r2SCAN run on tungsten carbide (WC) in P-6m2, Sᵢ defect, a further low-energy defect structure, host C dislodged to an off-lattice position by S taking its site, 6 W and 9 C around the S atom, which lies 0.05 Å from the closest ideal C site finished: d_min(S-W) = 2.32 Å, d_min(S-C) = 2.87 Å
r2SCAN run on S at the Σ = 5 (310)[001] symmetric tilt grain boundary in bcc W, interstitial site, solute coverage 6.3 atoms/nm² (remark: the solute changed the boundary's structure) finished: minimum S–W separation = 2.35 Å, net Bader charge of the S solute atom = -1.23 e, expansion normal to the boundary relative to the clean boundary = 0.47 Å